DFT results

## Bi₂IBr₅ in P1
DFT-r2SCAN results
remark: doubtful: it includes the strain energy of another functional's geometry
formation energy: -0.93 eV/atom

## Ti₂Mo₂CN in Imm2
DFT-PBEsol results
formation energy: -0.71 eV/atom

## Sc₂Cu₅NiGe in Cm
DFT-PBEsol results
formation energy: -0.30 eV/atom

## Co₃Pd₅ in P4/mmm
SevenNet-0 (machine-learned potential) results
formation energy: 0.06 eV/atom